Simulation summary

Calculations on C at the O position (CO) in ferroelectric orthorhombic HfO2 (charge +1, spin 1/2, on the O site with 4 Hf at a mean 2.18 Å, about C1 symmetry, nucleus: O with 3 Hf at 2.04 to 2.15 Å, 2.72 Å from the atom with the most spin) with HSE06 (remark: the electron may be partly the host's own) yield an isotropic ¹⁷O hyperfine coupling a of -10.3 MHz, an axial ¹⁷O hyperfine coupling b (A∥ = a + 2b) of -5.25 MHz, a quadrupole coupling eQVzz/h of ¹⁷O of 1.68 MHz, a field-gradient asymmetry η of 0.28, a net spin on the atom (in its Voronoi cell) of 0.035 electrons and a net s spin on the atom (in its PAW sphere) of 0.001 electrons.
With HSE06, we obtain for a B–B defect pair (BSi–BSi) in alpha-quartz SiO2 (P3221) (charge -1, spin 1/2, about C1 symmetry, nucleus: O with 1 B at 1.43 Å and 1 Si at 1.59 Å, 2.4 Å from the atom with the most spin) an isotropic ¹⁷O hyperfine coupling a of -4.31 MHz, an axial ¹⁷O hyperfine coupling b (A∥ = a + 2b) of -5.87 MHz, a quadrupole coupling eQVzz/h of ¹⁷O of -6.43 MHz, a field-gradient asymmetry η of 0.21, a net spin on the atom (in its Voronoi cell) of 0.030 electrons and a net s spin on the atom (in its PAW sphere) of 0.001 electrons.